According to r2SCAN+U, Ba$_3$NpTi$_2$O$_9$ [No. 164] has a Np-projected spin moment magnitude from a calculation with spin-orbit coupling of 2.41 μ_B. At the DFT-r2SCAN level, Ca$_3$UZr$_2$P$_6$ [No. 12] shows a U-projected spin moment magnitude from a calculation with spin-orbit coupling of 1.51 μ_B. At the DFT-r2SCAN level, Ni4Pt3Zn [C2] shows a Ni-projected spin moment magnitude from a calculation with spin-orbit coupling of 0.79 μ_B, a Pt-projected spin moment magnitude from a calculation with spin-orbit coupling of 0.23 μ_B and a total spin magnetic moment with spin-orbit coupling of 3.55 μB per formula unit. At the DFT-r2SCAN level, Ce4AmO10 [I4/mmm] shows an Am-projected spin moment magnitude from a calculation with spin-orbit coupling of 4.58 μ_B and a total spin magnetic moment with spin-orbit coupling of 4.83 μB per formula unit. According to DFT-r2SCAN, CoNiIr [No. 44] has a Co-projected spin moment magnitude from a calculation with spin-orbit coupling of 2.06 μ_B, a Ni-projected spin moment magnitude from a calculation with spin-orbit coupling of 0.75 μ_B, an Ir-projected spin moment magnitude from a calculation with spin-orbit coupling of 0.66 μ_B and a total spin magnetic moment with spin-orbit coupling of 3.30 μB per formula unit. At the DFT-r2SCAN level, Hf$_4$CoGa [No. 97] shows a Co-projected spin moment magnitude from a calculation with spin-orbit coupling of 1.05 μ_B and a total spin magnetic moment with spin-orbit coupling of 0.61 μB per formula unit. According to DFT-r2SCAN, Sr3PaTi2O9 [P-3m1] has a Ti-projected spin moment magnitude from a calculation with spin-orbit coupling of 0.33 μ_B and a total spin magnetic moment with spin-orbit coupling of 0.99 μB per formula unit. At the r2SCAN+U level, TlCo$_2$PaO$_6$ [No. 63] shows a Co-projected spin moment magnitude from a calculation with spin-orbit coupling of 2.76 μ_B and an O-projected spin moment magnitude from a calculation with spin-orbit coupling of 0.23 μ_B. At the r2SCAN+rVV10 level, RbAgPuSe$_3$ [No. 63] shows a Pu-projected spin moment magnitude from a calculation with spin-orbit coupling of 4.07 μ_B. According to r2SCAN+U, PbWF$_5$ [No. 15] has a W-projected spin moment magnitude from a calculation with spin-orbit coupling of 1.45 μ_B. At the r2SCAN+rVV10 level, K2PaUTe4 [P2/m] shows a Pa-projected spin moment magnitude from a calculation with spin-orbit coupling of 1.34 μ_B and a U-projected spin moment magnitude from a calculation with spin-orbit coupling of 2.64 μ_B. According to r2SCAN+U, RaCu3O4 [Cmmm] has a Cu-projected spin moment magnitude from a calculation with spin-orbit coupling of 0.60 μ_B. According to DFT-r2SCAN, Sr$_2$TiPt$_4$Ge$_3$ [No. 115] has a Ti-projected spin moment magnitude from a calculation with spin-orbit coupling of 0.60 μ_B. At the r2SCAN+rVV10 level, CsUOSe$_2$ [No. 11] shows a U-projected spin moment magnitude from a calculation with spin-orbit coupling of 0.76 μ_B. According to r2SCAN+U, Cs$_3$Rb$_2$PuF$_9$ [No. 164] has a Pu-projected spin moment magnitude from a calculation with spin-orbit coupling of 3.34 μ_B and a total spin magnetic moment with spin-orbit coupling of 3.84 μB per formula unit. According to r2SCAN+U, Rb$_3$Y$_2$PuO$_6$ [No. 12] has a Pu-projected spin moment magnitude from a calculation with spin-orbit coupling of 4.25 μ_B.